Computed values

PET-OMat-S (machine-learned potential) run on MgO4Zn3 in R-3m, external pressure of 8 GPa finished: mean atomic volume = 10 A^3/atom